Simulation summary

crystal	symmetry	case	theory	remark	result
Al2GeI8	C2/m	-	HSE	-	theoretical direct band gap 3.55 eV; theoretical band gap including spin-orbit coupling 3.22 eV
La4Zn2O	I4/mmm	-	r²SCAN	-	cell volume per atom 27 Å^3/atom
BiCd2O2(AsO4)	Cmc21	-	r²SCAN	-	total magnetic moment per atom 0.0 μ_B/atom
Ta5Mo4Fe	P4/mmm	(001) surface, slab: large	learned potential, on a structure that it relaxed and DFT didn't	-	ΔE_H* (MLFF energy and relaxation, not DFT-relaxed) -0.71 eV; OH adsorption energy E_ads by machine-learned force field (MLFF-optimised geometry, not re-optimised with DFT) -1.536 eV; E_ads(H) − E_ads(OH) (ML potential energies and geometry, not DFT-relaxed) 0.82 eV
Lu2Si2O7	C2/m	-	r²SCAN	-	ΔH_f -3.5 eV per atom
Sc4HfN5(110)	I4/mmm	-	r²SCAN	-	work function Φ 2.3 eV
Ho2MgGe2	P4/mbm	(310) surface	r²SCAN	-	work function Φ 3.7 eV
LiDy4Se5	I4/m	-	r²SCAN	-	bulk modulus B 75 GPa
NiPtGe2(011)	P21/m	-	r²SCAN	on (011), next to Ge, Ni and Pt	r2SCAN final-state (FS) energy of H2 split into neighbouring adsorbates -0.09 eV
Tm3RhGe2	Pnma	-	r²SCAN	-	Wulff shape elongation 1.08; flatness of the crystal's equilibrium form 1.118; fractional area of the dominant set of symmetry-equivalent faces on the Wulff polyhedron 37 %; weighted surface energy of the Wulff shape 1.26 J/m^2; 5 nm particle formation energy -0.778 eV per atom; ECS sphericity 0.93
β-calcium tetraborate	-	-	r²SCAN	-	self-trapped hole level depth 2.63 eV; self-trapped hole (STH) binding energy 1.11 eV
Li3Ni4SbO8	P-1	-	r2SCAN+U	-	ΔH_f -1.6 eV per atom
Ba3CdNb2O9 (barium cadmium niobate)	P-3m1	-	DD-RSH-CAM with spin-orbit coupling	-	theoretical electronic band gap 5.5 eV
TiTa3Nb2	Cmmm	-	r²SCAN	-	shear modulus 43 GPa; Young's modulus 119 GPa
ordered Mg0.25Zn0.75O	Cm	-	r²SCAN	-	ΔH_f -1.9 eV per atom
Ca2Co2I(0001)	P63/mmc	slab: large	learned potential, on a structure that it relaxed and DFT didn't	-	ΔE_H* (MLFF energy and relaxation, not DFT-relaxed) -0.43 eV; ΔE_S* (MLFF energy and relaxation, not DFT-relaxed) -1.92 eV; E_ads(H) − E_ads(S) from an MLIP (MLIP-relaxed structure, no DFT relaxation) 1.49 eV
Ag2In2GeSe6	Cc	-	HSE	-	total magnetic moment per atom 0.0 μ_B/atom
Tc3Ni	P63/mmc	(10-10) surface	RPBE	-	E_ads(H) from RPBE -0.47 eV; energy of adsorption of OH (GGA-RPBE) -0.35 eV; RPBE ΔΔE_ads (H − OH) -0.12 eV
Ag2BeSiSe4	I-4	-	r2SCAN+rVV10	-	crystal density 5.36 g/cm3; signed distance to the hull of all other phases (positive above) 19 meV atom⁻¹; cohesive energy E_c 3.70 eV per atom
CsDyZnSe3(010)	Cmcm	-	r2SCAN+rVV10	-	γ_surf 0.3 J/m^2
LuBiTe3	R-3m	-	HSE	-	theoretical direct band gap 1.44 eV; theoretical band gap including spin-orbit coupling 0.13 eV
Y2SiP	Cmcm	(111) surface	r2SCAN+rVV10	-	γ_surf 1.1 J/m^2
Hf2CN	R-3m	interstitial B	r²SCAN	-	change in total magnetic moment of the cell on adding one B atom 0.00 μB
AgMg2GaSe4	I-42m	-	DD-RSH-CAM	-	bandgap calculated with the DD-RSH-CAM functional 3.18 eV